Relaxed structures from a DFT study of an O vacancy near the interface of amorphous ZrO2 on amorphous SiO2

They can include metastable forms and reference structures, such as a clean host or a free molecule. Learned potentials proposed many of the starting structures, and made any amorphous part.

A periodic cell (O299Si70Zr80), relaxed in HSE06:
449
Lattice="11 11 0 -11 11 0 0 0 24.5741" pbc="T T T"
O -3.965 14.754 0.104
Zr -2.939 18.361 0.136
Zr -2.942 7.388 0.237
Zr -7.699 10.792 0.182
Zr 3.332 10.879 0.229
Si -3.024 13.424 0.216
O 7.141 14.634 0.212
Si 8.078 13.29 0.276
O 0.806 19.636 0.516
O 0.805 8.868 0.567
O 1.25 14.307 0.6
Zr 4.348 7.717 0.835
Zr 1.821 5.264 0.912
O -4.025 12.317 0.912
Zr -6.67 7.637 0.952
O 7.066 12.168 0.974
O -1.714 13.857 1.103
O -1.651 2.509 1.217
O -4.793 8.099 1.246
O -9.504 11.447 1.153
Zr -0.388 15.65 1.182
Zr -0.213 21.274 1.206
O 6.221 8.016 1.258
O -1.95 8.923 1.334
O 1.693 11.293 1.329
Zr -0.233 10.521 1.431
O -1.961 19.705 1.403
Zr -3.765 10.143 1.456
Zr 7.307 10.095 1.545
O -2.276 16.852 1.485
O -7.104 11.93 1.863
O 4.018 11.918 1.901
O -2.482 6.446 2.032
O 3.482 9.221 1.955
O -7.676 9.266 1.975
O -2.054 11.27 1.996
Zr 2.249 13.142 2.137
O 0.688 6.288 2.197
O 3.309 6.554 2.194
O 9.164 11.046 2.154
Zr -8.822 13.115 2.207
O 0.651 16.881 2.333
O 3.474 17.7 2.542
O 1.79 4.094 2.624
O -6.74 14.399 2.588
O 4.163 14.39 2.59
Zr -5.329 12.968 2.757
Zr 5.688 12.99 2.771
O -5.204 10.802 2.949
O 0.141 12.414 2.894
O 0.108 9.212 3.029
O 5.867 10.806 2.985
O -3.634 14.06 3.013
O 0.253 20.145 2.965
O 7.4 14.018 3.058
O 0.364 1.855 3.214
Zr -1.725 1.957 3.164
Zr 1.587 7.842 3.233
Zr -1.765 12.939 3.161
Zr -3.109 16.033 3.205
Zr -1.762 8.146 3.277
O -3.482 9.13 3.267
O 7.538 9.102 3.333
O -1.194 15.164 3.257
Zr 1.701 18.676 3.276
Zr -3.077 5.031 3.369
O -1.27 4.123 3.493
O 1.505 14.464 3.478
Zr -1.607 19.358 3.474
Zr -7.271 10.474 3.556
Zr 3.773 10.497 3.56
Zr 3.994 5.102 3.717
O -5.032 16.579 3.655
O -5.029 5.476 3.804
Zr 4.016 16.096 3.771
O 2.548 12.029 3.973
O -8.424 12.081 4.032
Zr 0.374 5.096 4.133
O -0.099 7.15 4.383
O -2.846 11.618 4.407
O 8.19 11.598 4.445
Zr 0.379 16.023 4.385
O -2.625 17.676 4.363
O 2.787 8.829 4.527
O -0.063 18.157 4.468
O 2.233 6.062 4.581
O -2.695 6.683 4.595
O -8.254 8.787 4.57
O -5.661 12.713 4.691
O 5.317 12.701 4.678
O 2.199 16.99 4.658
Zr -4.279 10.04 4.89
Zr 6.724 10.101 4.904
Zr 1.13 13.002 5.075
Zr 1.056 1.837 5.226
O -0.996 13.341 5.223
O -1.818 9.088 5.304
O -6.281 10.157 5.254
O 4.727 10.196 5.278
O -1.016 2.209 5.37
O 1.297 3.832 5.449
O 3.877 3.906 5.353
O 3.854 14.874 5.416
O -1.762 20.096 5.384
O 6.171 8.178 5.538
O -3.383 15.428 5.486
O -3.372 4.417 5.604
O 4.494 6.293 5.642
O -4.856 8.151 5.571
O 0.288 11.16 5.693
Zr -4.446 17.23 5.743
O 4.46 17.289 5.702
O -10.725 11.041 5.844
Zr -4.461 6.199 5.882
O 1.251 14.897 5.894
O -0.738 5.325 6.015
Zr -1.792 11.325 6.098
O -0.834 16.303 6.076
Zr -1.222 7.329 6.21
Zr -6.871 8.377 6.24
Zr 4.15 8.39 6.219
Zr 9.172 11.368 6.216
Zr -1.177 18.298 6.289
Zr -6.535 13.216 6.424
Zr 4.44 13.188 6.428
Zr -1.845 3.662 6.63
Zr 2.723 5.187 6.587
Zr -1.963 14.627 6.63
O -3.694 10.639 6.749
O 2.41 12.625 6.706
Zr 2.75 16.155 6.685
O 7.278 10.676 6.782
O -8.549 12.648 6.761
O -2.941 17.756 7.144
O -2.91 6.782 7.221
O 0.452 8.067 7.167
Zr 0.869 10.094 7.238
O -2.606 12.819 7.209
O 8.37 12.874 7.305
O 0.45 18.989 7.252
O 2.806 9.682 7.416
Zr 0.809 21.012 7.441
O 3.162 6.998 7.51
O -8.222 9.711 7.473
O -6.103 11.551 7.625
O 4.875 11.551 7.645
O 3.158 18.014 7.577
O -5.066 13.871 7.682
O 5.894 13.872 7.689
O -1.141 10.349 7.818
O 9.782 10.333 7.925
O 0.136 3.083 8.023
O 3.433 3.719 7.979
O 1.249 5.512 8.049
O -5.913 8.727 8.012
O 5.092 8.729 7.99
O 3.423 14.666 8.037
O 1.264 16.478 8.149
O -5.152 5.758 8.2
O 0.045 14.006 8.157
O -5.165 16.758 8.205
Zr -4.207 11.945 8.296
Zr 6.76 11.991 8.341
O -2.112 4.263 8.563
Zr 1.843 13.228 8.64
O -2.177 15.238 8.554
Zr 1.874 2.23 8.671
Zr 1.657 7.41 8.841
O 0.986 11.388 8.779
O -10.092 11.456 8.862
Zr 1.699 18.363 8.942
Zr -3.162 6.026 9.095
Zr -6.962 10.335 9.07
Zr 4.005 10.329 9.062
Zr -3.2 17.02 9.064
Zr -0.131 4.629 9.338
Zr -5.883 14.994 9.336
Zr 5.125 14.982 9.343
O -1.175 6.476 9.444
Zr 4.91 7.352 9.434
Zr -0.167 15.602 9.363
O -1.199 17.473 9.398
Zr -6.084 7.357 9.464
O -7.6 12.285 9.646
O 3.37 12.276 9.649
O 3.183 8.467 9.738
O 0.425 8.905 9.709
O -4.894 10.427 9.698
O 6.065 10.434 9.722
O -2.56 12.09 9.73
O 0.436 19.909 9.696
O -7.792 8.488 9.792
Zr -0.852 10.764 9.806
O 8.426 12.102 9.788
O -4.054 7.583 9.945
O 6.941 7.595 9.918
Zr 10.081 10.806 9.899
O 3.82 5.767 10.049
O 3.778 16.785 10.052
O -5.017 13.198 10.168
O 5.99 13.204 10.156
O -4.097 4.603 10.295
O -4.104 15.6 10.288
O 1.405 3.527 10.408
O 1.397 14.524 10.441
O 1.113 6.244 10.57
O 1.083 17.237 10.634
Zr -3.018 13.865 10.691
Zr 7.994 13.894 10.72
O -1.906 9.265 10.788
O 9.071 9.252 10.81
O -1.14 3.7 10.998
O -1.162 14.694 11.014
Zr -0.584 18.644 11.044
Zr -0.549 7.654 11.062
Zr -3.921 9.356 11.115
Zr 7.045 9.351 11.12
O -6.995 14.632 11.139
O 4.014 14.633 11.139
O -0.123 11.927 11.181
O -0.173 0.919 11.3
O 5.112 8.315 11.425
O -7.085 10.584 11.426
O 3.865 10.558 11.421
O -5.861 8.332 11.452
Zr 4.191 12.652 11.543
Zr 2.629 5.075 11.584
Zr -6.761 12.666 11.56
Zr 2.611 16.049 11.594
O -2.035 17.615 12.042
Zr 0.271 2.631 12.063
O -2.008 6.654 12.098
Zr 0.247 13.604 12.061
O -3.651 10.87 12.309
O 7.366 10.877 12.299
Si -6.796 9.306 12.368
Si 4.191 9.287 12.355
O -8.607 12.898 12.517
O 2.381 12.901 12.52
O -3.063 13.385 12.569
O 7.888 13.415 12.586
O 0.441 7.814 12.735
O 0.382 18.793 12.732
O 5.464 12.555 13.024
O 7.276 8.193 13.133
O -5.498 12.586 13.059
O 1.016 4.366 13.155
O 3.501 5.889 13.17
O -3.717 8.221 13.168
O -8.056 8.706 13.183
O 2.97 8.675 13.215
Si -3.942 12.172 13.207
Si 7.023 12.172 13.187
O 0.985 15.318 13.194
O 3.493 16.898 13.159
Si -2.567 7.096 13.521
O 5.242 9.731 13.544
Si -2.604 18.028 13.469
O -5.776 9.748 13.584
O 0.328 1.913 13.934
O 0.314 12.833 13.922
Si -9.144 12.435 14.006
Si 1.86 12.423 14.008
O -9.029 10.863 14.161
O 2.06 10.86 14.175
Si 0.112 7.614 14.292
Si -4.821 8.68 14.319
Si 6.182 8.657 14.291
O -3.305 16.838 14.3
Si 0.071 18.571 14.29
O -3.233 5.935 14.42
O -1.534 18.763 14.443
O -1.351 4.187 14.457
Si 4.332 6.041 14.542
O -1.483 7.867 14.452
Si -8.693 9.358 14.538
O -1.376 15.16 14.53
Si 4.328 17.06 14.527
Si 0.248 4.582 14.608
O -5.641 7.327 14.58
O 5.374 7.3 14.554
Si 2.365 9.353 14.569
Si 0.225 15.552 14.647
O -3.494 11.888 14.734
O 7.433 11.905 14.723
O -5.956 15.603 14.799
O 5.095 15.647 14.757
O 0.436 6.158 14.871
O 0.429 17.13 14.89
O 1.016 8.667 15.102
O -8.221 13.166 15.089
O 2.769 13.18 15.088
O 0.966 19.651 15.074
Si -2.64 15.787 15.346
Si -2.561 4.799 15.365
O -3.944 9.384 15.484
O 7.047 9.373 15.452
O -7.63 9.323 15.752
O 3.426 9.317 15.788
O -3.764 3.855 15.938
O 3.512 6.334 15.928
Si -3.309 10.843 15.933
Si 7.606 10.855 15.912
O -3.81 14.816 15.942
O 3.462 17.299 15.894
O 0.698 3.886 15.994
O 0.672 14.848 16.033
Si 5.619 14.957 16.13
Si -5.428 14.905 16.169
O 4.949 13.51 16.423
O -1.774 10.884 16.481
O 9.125 10.935 16.48
O -6.103 13.463 16.493
Si -7.657 13.009 16.591
Si 3.413 13.035 16.557
O -2.001 16.578 16.6
O -1.806 5.416 16.653
O 0.223 1.469 17.05
O -7.973 11.522 17.106
O 3.199 11.544 17.102
O 0.326 12.402 17.091
Si -7.656 9.959 17.235
O -4.154 11.298 17.223
O 6.688 11.283 17.164
Si 0.835 2.97 17.311
Si 3.375 9.967 17.265
Si 0.9 13.924 17.333
Si 4.275 6.26 17.364
O -5.946 15.83 17.413
O 5.072 15.868 17.372
Si 4.168 17.222 17.357
O 2.435 2.924 17.576
O 5.481 7.326 17.551
O 2.506 13.927 17.562
O -5.773 7.409 17.652
Si -0.977 11.629 17.691
Si 9.942 11.684 17.668
O -6.237 9.912 17.915
O 4.736 9.773 18.054
Si -2.12 5.722 18.202
O -8.617 9.074 18.181
O 2.319 9.167 18.189
Si -2.052 16.744 18.193
O -3.465 6.549 18.252
Si -4.819 10.41 18.375
Si 6.154 10.397 18.382
O 3.21 6.622 18.523
O -1.831 12.782 18.474
O 9.091 12.819 18.483
O 3.043 17.458 18.497
O 0.083 3.507 18.652
Si -4.585 7.546 18.739
O -3.994 9.054 18.71
O 7.073 9.099 18.685
O 0.183 14.438 18.698
O -0.734 17.515 18.698
O -3.293 17.599 18.66
Si 6.494 7.589 18.782
O 10.326 10.582 18.788
O -0.939 6.583 18.85
O -0.621 10.555 18.856
O -2.263 15.316 18.899
O -2.364 4.353 19.013
Si 2.585 7.951 19.237
Si 2.606 18.854 19.231
Si -1.369 3.125 19.293
Si -1.302 14.096 19.272
O -4.982 11.303 19.686
O 6.029 11.313 19.681
O 1.198 7.548 19.866
O 1.234 18.6 19.976
Si -0.305 18.216 20.081
O -5.039 7.126 20.238
Si -0.326 7.236 20.179
O 5.838 7.279 20.229
Si 9.891 10.194 20.301
O -7.326 8.304 20.375
Si -1.094 10.227 20.376
O -1.112 19.584 20.415
O 3.545 8.444 20.466
O -1.077 8.624 20.57
O 8.42 10.736 20.689
O -2.58 10.773 20.676
O -1.356 2.891 20.909
Si -3.984 11.525 20.914
Si 7.025 11.499 20.919
O -1.358 13.915 20.893
O -3.809 13.113 21.057
O 7.205 13.076 21.102
Si -6.227 7.517 21.268
Si 4.669 7.611 21.28
O -0.524 17.151 21.291
O -0.066 21.91 21.313
O -0.404 6.17 21.404
O -0.107 10.989 21.419
O 3.944 6.27 21.835
Si -2.634 2.845 21.917
Si -2.661 13.902 21.863
O 4.059 17.214 21.897
O -4.693 10.948 22.231
O 6.278 10.908 22.219
O -3.2 15.382 22.237
O -3.185 4.304 22.322
O -5.583 8.467 22.427
O 5.357 8.451 22.51
O 2.692 3.929 22.734
O 0.934 7.869 22.701
Si -10.586 11.29 22.803
O 0.989 13.002 22.804
O 1.061 18.445 22.806
O 0.977 1.809 22.908
Si 3.832 5.069 22.915
Si -0.086 6.592 22.941
Si 0.423 11.473 22.858
O -5.782 15.256 22.884
Si -0.316 17.54 22.85
O 2.632 15.169 23.004
O -9.324 10.209 23.127
O 5.243 15.186 23.051
Si 3.941 16.153 23.127
Si -4.879 9.701 23.205
Si 6.117 9.697 23.237
O 1.75 10.467 23.177
O 8.575 13.023 23.309
O -2.469 13.115 23.28
O -1.569 18.408 23.342
Si -4.315 15.674 23.384
Si -4.259 4.578 23.514
O -1.441 7.03 23.644
Si 2.179 2.656 23.692
Si 1.553 8.886 23.744
Si 1.992 13.88 23.74
Si 1.613 19.631 23.715
O -7.652 12.497 23.794
O -4.325 17.203 23.831
O 0.667 5.545 23.917
O -3.494 9.308 23.948
O 10.351 10.893 23.933
O -0.218 16.314 23.906
O -4.194 6.099 23.967
O 3.141 8.701 24.042
O 7.493 9.326 24.002
O -7.805 8.624 24.064
O -0.529 11.177 24.097
O 3.128 12.851 24.287
O 3.58 5.829 24.374
O -5.736 10.219 24.504
O 5.244 10.185 24.529
O 3.929 16.975 24.505

A periodic cell (O299Si70Zr80, charge -1, net moment 1 μB), relaxed in HSE06:
449
Lattice="11 11 0 -11 11 0 0 0 24.5741" pbc="T T T"
O -3.974 14.763 0.109
Zr -2.963 18.38 0.149
Zr -7.706 10.805 0.175
Zr 3.361 10.894 0.216
Si -3.036 13.431 0.227
O 7.128 14.655 0.214
Zr -2.959 7.392 0.263
Si 8.077 13.319 0.291
O 0.79 19.651 0.507
O 1.257 14.321 0.597
O 0.904 8.911 0.697
Zr 4.337 7.621 0.793
Zr 1.867 5.361 0.911
Zr -6.682 7.64 0.95
O -4.051 12.324 0.9
O 7.07 12.194 0.991
O -9.493 11.467 1.143
O -1.724 13.868 1.108
O -1.654 2.555 1.228
O 6.219 8.07 1.228
Zr -0.392 15.654 1.185
Zr -0.201 21.304 1.206
O -4.806 8.098 1.258
O -1.968 8.948 1.33
O 1.694 11.344 1.312
O -1.962 19.719 1.397
Zr -3.784 10.145 1.456
Zr 7.306 10.105 1.537
Zr -0.263 10.638 1.472
O -2.281 16.866 1.488
O -7.104 11.93 1.847
O 3.456 9.226 1.892
O 4.033 11.921 1.891
O -2.472 6.461 2.047
O -7.704 9.247 1.987
O -2.101 11.313 2.009
O 9.174 11.069 2.143
Zr 2.279 13.162 2.129
O 0.732 6.366 2.238
Zr -8.8 13.169 2.201
O 3.537 6.469 2.26
O 0.649 16.882 2.33
O 3.477 17.694 2.539
O 1.811 4.149 2.635
O -6.764 14.352 2.623
O 4.173 14.39 2.591
Zr 1.648 8.091 2.741
Zr -5.334 12.954 2.771
Zr 5.705 12.989 2.775
O -5.227 10.796 2.948
O 0.105 12.406 2.871
O 0.046 9.309 3.016
O 5.867 10.801 2.978
O -3.645 14.069 3.004
O 0.257 20.154 2.958
O 7.412 14.031 3.072
O 0.377 1.873 3.194
Zr -1.71 1.976 3.169
Zr -1.794 12.968 3.187
Zr -3.108 16.044 3.211
Zr -1.76 8.174 3.285
O -3.499 9.147 3.27
O 7.547 9.108 3.326
O -1.196 15.168 3.262
Zr 1.707 18.685 3.273
Zr -3.041 5.037 3.394
O -1.235 4.155 3.536
O 1.491 14.457 3.473
Zr -1.6 19.363 3.465
Zr -7.29 10.476 3.553
Zr 3.77 10.487 3.553
O -5.007 16.543 3.701
Zr 3.993 5.083 3.756
O -5.017 5.467 3.812
Zr 4.034 16.105 3.774
O 2.544 12.035 3.956
O -8.414 12.094 4.025
Zr 0.426 5.205 4.139
O -0.181 7.178 4.378
O 2.785 8.814 4.362
O -2.871 11.643 4.419
O 8.183 11.597 4.434
Zr 0.383 16.029 4.385
O -2.609 17.681 4.367
O -0.054 18.163 4.463
O -2.738 6.709 4.611
O -8.268 8.785 4.582
O 2.287 5.965 4.694
O -5.635 12.686 4.71
O 5.323 12.693 4.679
O 2.203 16.986 4.655
Zr -4.296 10.054 4.891
Zr 6.713 10.089 4.897
Zr 1.134 13.001 5.067
Zr 1.058 1.854 5.211
O -0.99 13.337 5.219
O -1.852 9.135 5.311
O -6.305 10.161 5.258
O 4.709 10.178 5.27
O -1.022 2.197 5.356
O -7.115 14.854 5.414
O 3.853 14.874 5.411
O -1.761 20.099 5.374
O 1.256 3.815 5.483
O 6.151 8.162 5.495
O -3.356 15.42 5.504
O -3.351 4.423 5.617
O -4.871 8.166 5.579
O 4.522 6.253 5.673
O 0.284 11.162 5.681
O 4.461 17.29 5.699
O -10.728 11.042 5.824
Zr -4.439 17.219 5.752
Zr -4.452 6.212 5.877
O 1.252 14.895 5.891
O -0.727 5.352 6.06
Zr 4.108 8.35 6.149
Zr -1.798 11.307 6.092
O -0.824 16.309 6.078
Zr -1.217 7.343 6.19
Zr -6.873 8.377 6.248
Zr 9.17 11.364 6.197
Zr -1.178 18.301 6.281
Zr -6.535 13.177 6.434
Zr 4.443 13.191 6.421
Zr -1.81 3.669 6.617
Zr 2.714 5.15 6.593
Zr -1.942 14.613 6.638
O 2.412 12.622 6.695
Zr 2.75 16.154 6.681
O -3.706 10.639 6.758
O 7.279 10.665 6.772
O -8.56 12.613 6.768
O -2.915 6.791 7.225
O 0.45 8.064 7.181
Zr 0.873 10.086 7.212
O -2.595 12.807 7.217
O -2.935 17.764 7.152
O 8.37 12.873 7.289
O 0.444 18.996 7.252
O 2.808 9.674 7.354
Zr 0.813 21.024 7.419
O 3.149 6.986 7.502
O -8.224 9.689 7.496
O 4.882 11.545 7.616
O 3.152 18.007 7.574
O -6.105 11.523 7.656
O -5.06 13.841 7.696
O 5.893 13.868 7.685
O -1.136 10.339 7.817
O 5.077 8.702 7.93
O 9.786 10.327 7.912
O 0.133 3.066 8.045
O 3.432 3.663 8.03
O -5.913 8.707 8.027
O 3.419 14.662 8.031
O 1.255 5.49 8.084
O -5.158 5.751 8.208
O 0.05 14.001 8.152
O 1.26 16.48 8.151
O -5.161 16.733 8.205
Zr -4.2 11.928 8.305
Zr 6.769 11.986 8.32
O -2.111 4.246 8.566
Zr 1.846 13.216 8.63
O -2.166 15.232 8.557
Zr 1.88 2.217 8.673
Zr 1.65 7.395 8.836
O 1.003 11.367 8.761
O -10.096 11.437 8.865
Zr 1.696 18.369 8.936
Zr 4.006 10.317 9.009
Zr -3.159 6.013 9.079
Zr -6.963 10.316 9.091
Zr -3.199 17.003 9.062
Zr -5.881 14.972 9.336
Zr 5.126 14.975 9.339
Zr -0.133 4.615 9.35
Zr 4.904 7.344 9.389
Zr -0.163 15.598 9.364
O -1.206 17.459 9.423
O -1.181 6.458 9.469
Zr -6.076 7.342 9.476
O 3.379 12.263 9.626
O 3.182 8.471 9.706
O 0.423 8.892 9.729
O -4.89 10.405 9.716
O 6.057 10.408 9.687
O -2.559 12.071 9.739
O -7.617 12.252 9.672
O 0.432 19.902 9.707
O -7.79 8.464 9.811
Zr -0.839 10.734 9.799
O 8.423 12.086 9.771
O 6.931 7.58 9.904
Zr 10.083 10.789 9.887
O 3.819 5.763 10.043
O -4.048 7.559 9.965
O 5.99 13.186 10.15
O 3.788 16.766 10.052
O -5.02 13.18 10.185
O -4.096 4.586 10.289
O -4.093 15.581 10.291
O 1.405 3.517 10.427
O 1.403 14.516 10.431
O 1.115 6.241 10.587
O 1.089 17.236 10.641
Zr -3.017 13.847 10.696
Zr 8.004 13.884 10.696
O -1.903 9.25 10.797
O 9.06 9.234 10.796
O -1.137 3.689 11.011
O -1.158 14.673 11.013
Zr -0.544 7.639 11.077
Zr -3.914 9.339 11.123
Zr 7.034 9.338 11.096
O -6.992 14.621 11.143
O 4.015 14.615 11.133
Zr -0.579 18.642 11.051
O -0.103 11.911 11.162
O -0.19 0.912 11.297
O 5.107 8.301 11.411
O 3.868 10.549 11.408
O -7.083 10.566 11.449
O -5.855 8.315 11.474
Zr 4.208 12.633 11.52
Zr 2.631 5.069 11.569
Zr -6.763 12.654 11.564
Zr 2.614 16.034 11.586
Zr 0.258 13.585 12.042
Zr 0.272 2.615 12.071
O -1.988 6.64 12.138
O -2.006 17.609 12.085
Si 4.193 9.279 12.339
O -3.653 10.855 12.32
O 7.355 10.867 12.271
Si -6.786 9.291 12.388
O -8.607 12.882 12.529
O 2.393 12.886 12.505
O -3.072 13.372 12.577
O 7.893 13.405 12.565
O 0.386 18.855 12.736
O 0.443 7.826 12.752
O 5.468 12.547 13.02
O 7.279 8.188 13.136
O -5.507 12.572 13.071
O 1.003 4.351 13.171
O 3.499 5.892 13.157
O -3.704 8.214 13.185
O -8.037 8.69 13.22
O 2.974 8.674 13.21
Si -3.951 12.158 13.211
Si 7.028 12.163 13.163
O 0.998 15.31 13.167
O 3.498 16.878 13.159
O 5.244 9.726 13.531
Si -2.586 18.048 13.498
Si -2.554 7.093 13.551
O -5.768 9.74 13.605
O 0.33 1.885 13.945
O 0.323 12.825 13.906
Si -9.138 12.426 14.02
Si 1.87 12.422 13.994
O -8.998 10.857 14.2
O 2.071 10.862 14.181
Si 0.119 7.618 14.307
Si -4.816 8.664 14.329
Si 6.181 8.657 14.286
Si 0.081 18.597 14.288
O -3.281 16.873 14.357
O -1.358 4.177 14.491
O -3.229 5.939 14.454
Si 4.324 6.047 14.528
O -1.475 7.875 14.481
O -1.376 15.149 14.468
Si 4.33 17.044 14.525
O -1.521 18.804 14.464
Si 0.241 4.579 14.62
O -5.636 7.309 14.573
O 5.368 7.305 14.564
Si -8.664 9.35 14.574
Si 2.379 9.353 14.566
Si 0.222 15.554 14.605
O -3.508 11.877 14.741
O 7.462 11.892 14.694
O -5.947 15.617 14.785
O 5.092 15.63 14.772
O 0.421 17.133 14.841
O 0.429 6.157 14.88
O 1.036 8.663 15.114
O -8.22 13.174 15.098
O 2.766 13.202 15.071
O 0.995 19.638 15.105
Si -2.61 15.767 15.337
Si -2.566 4.795 15.395
O 7.051 9.374 15.447
O -3.95 9.365 15.504
O -7.604 9.321 15.795
O 3.449 9.323 15.78
O 3.476 6.324 15.902
Si -3.351 10.839 15.947
Si 7.626 10.855 15.894
O -3.802 14.824 15.937
O 3.472 17.3 15.895
O -3.772 3.848 15.963
O 0.7 3.89 16.008
O 0.663 14.86 15.998
Si 5.609 14.946 16.149
Si -5.418 14.934 16.159
O -1.831 10.896 16.529
O 9.14 10.942 16.477
O -6.097 13.498 16.498
O 4.919 13.508 16.454
Si -7.643 13.025 16.594
Si 3.373 13.043 16.554
O -1.89 16.461 16.603
O -1.814 5.422 16.68
O 0.24 1.472 17.059
O 6.708 11.302 17.136
O -7.931 11.535 17.116
O 3.107 11.549 17.071
O 0.268 12.437 17.087
O -4.249 11.295 17.201
Si 0.847 2.975 17.322
Si -7.661 9.967 17.274
Si 3.36 9.983 17.253
Si 0.858 13.954 17.314
Si 4.211 6.266 17.352
O -5.931 15.881 17.392
O 5.075 15.872 17.387
Si 4.195 17.242 17.351
O 2.448 2.932 17.585
O -5.713 7.409 17.609
O 5.329 7.414 17.584
O 2.462 13.938 17.556
Si -1.021 11.664 17.711
Si 9.955 11.688 17.669
O -6.283 9.887 18.039
O 4.713 9.885 18.063
Si -2.087 5.734 18.234
O -8.665 9.098 18.194
O 2.33 9.136 18.165
Si -2.084 16.745 18.168
O -3.412 6.586 18.331
Si -4.846 10.424 18.403
Si 6.158 10.444 18.366
O -3.384 17.607 18.395
O 3.115 6.561 18.506
O -1.878 12.824 18.484
O 9.111 12.825 18.494
O 3.081 17.502 18.493
O 0.102 3.506 18.669
Si -4.571 7.571 18.743
Si 6.449 7.606 18.734
O -3.989 9.084 18.719
O 7.034 9.115 18.674
O 0.126 14.494 18.664
O -0.821 17.568 18.716
O 10.342 10.58 18.783
O -0.875 6.574 18.86
O -0.636 10.604 18.877
O -2.34 4.362 19.037
O -2.317 15.367 18.968
Si 2.589 7.932 19.228
Si 2.585 18.873 19.234
Si -1.35 3.128 19.313
Si -1.339 14.136 19.281
O 6.069 11.384 19.647
O -4.963 11.344 19.697
O 1.215 7.619 19.936
O 1.214 18.558 19.953
Si -0.333 18.227 20.097
O -5.083 7.157 20.222
O 5.911 7.235 20.218
Si -0.311 7.26 20.198
Si 9.91 10.219 20.304
O -7.374 8.33 20.398
O 3.62 8.414 20.399
Si -1.098 10.245 20.393
O -1.101 19.611 20.447
O -1.099 8.638 20.554
O -2.575 10.801 20.712
O 8.44 10.768 20.668
O -1.338 2.903 20.929
Si 7.048 11.535 20.901
Si -3.981 11.553 20.94
O -1.352 13.929 20.9
O -3.806 13.142 21.083
O 7.223 13.109 21.11
Si -6.258 7.538 21.268
Si 4.725 7.593 21.254
O -0.549 17.156 21.297
O -0.05 21.945 21.306
O -0.393 6.202 21.425
O -0.089 10.979 21.432
O 3.979 6.261 21.801
Si -2.62 2.87 21.935
Si -2.647 13.922 21.884
O 4.042 17.226 21.892
O 6.292 10.913 22.172
O -4.703 10.963 22.243
O -3.177 4.33 22.334
O -3.161 15.409 22.264
O -5.601 8.485 22.418
O 5.394 8.459 22.474
O 2.723 3.915 22.706
O 0.864 7.92 22.794
Si -10.574 11.311 22.803
O 0.982 12.993 22.822
O -5.743 15.242 22.828
O 1.038 18.458 22.799
O 1 1.822 22.91
Si 3.866 5.049 22.875
Si 0.419 11.463 22.881
Si -0.337 17.548 22.858
Si -0.099 6.593 22.976
O 2.625 15.172 22.987
O 5.241 15.202 23.034
O -9.327 10.213 23.116
Si 3.931 16.16 23.119
Si -4.889 9.706 23.209
Si 6.135 9.718 23.21
O 1.74 10.465 23.229
O 8.577 13.047 23.326
O -2.463 13.125 23.294
O -1.596 18.403 23.345
Si -4.306 15.684 23.388
Si -4.266 4.599 23.515
Si 2.224 2.65 23.693
O -1.467 6.987 23.676
O -7.618 12.467 23.736
Si 1.994 13.885 23.739
Si 1.601 19.64 23.711
Si 1.584 8.886 23.815
O 0.682 5.544 23.914
O -3.505 9.302 23.942
O 10.357 10.915 23.927
O -0.221 16.319 23.908
O -4.357 17.208 23.851
O -4.221 6.12 23.969
O 3.183 8.715 23.996
O 7.508 9.35 23.981
O -7.818 8.623 24.062
O -0.556 11.156 24.096
O 3.646 5.811 24.33
O 3.146 12.871 24.274
O -5.741 10.205 24.517
O 5.266 10.267 24.473
O 3.913 16.976 24.5
